First-principles data

With PBEsol, we obtain for BaAuBiSe3 in P21/m a lattice constant a of 8.649 Å, a lattice constant b of 4.246 Å, a lattice constant c of 9.359 Å, a density of 7.747 g/cm³, a mean distance to the nearest neighbour of 2.853 Å and a β of the conventional cell of 103.3 °.